DFT results

According to r²SCAN, La2Ni (Cmcm) has a V/N of 28 Å³/atom.
At the r²SCAN level, tetragonal Co2RhSi2 (P4/mbm) shows a Co 3d PDOS per atom integrated over occupied states of 8.0, a mean energy of the filled cobalt 3d states measured from the Fermi level of -2.15 eV, a Rh 4d PDOS per atom integrated over occupied states of 8.4, a mean energy of the filled rhodium 4d states measured from the Fermi level of -2.86 eV, a Si 3p PDOS per atom integrated over occupied states of 2.9 and a mean energy of the filled silicon 3p states measured from the Fermi level of -5.10 eV.
At the r2SCAN+rVV10 level, LiHF (Fmmm) shows a H 1s PDOS per atom integrated over occupied states of 1.0, a hydrogen 1s band centre (filled states only, valence band top at zero) of -3.25 eV, a F 2p PDOS per atom integrated over occupied states of 5.8 and a fluorine 2p band centre (filled states only, valence band top at zero) of -1.02 eV.
According to r2SCAN+rVV10 shifted to the HSE06 gap, triclinic C14H18Cl2N6O6 (P-1) has an E_onset (direct absorption, α = 1/μm) of 4.45 eV, a computed absorption threshold measured from the band-gap energy of 0.07 eV, an E_onset (direct absorption, α = 10/μm) of 4.64 eV, a 589 nm absorption coefficient due to k-conserving transitions of 0.00 per μm and a maximum theoretical PV efficiency for a 0.5-micrometer-thick absorber (direct absorption only) of 0.0 %.